Calculated properties

W4B6O15 (space group R3)
functional: r2SCAN+U
average volume per atom: 11.8 Å³ per atom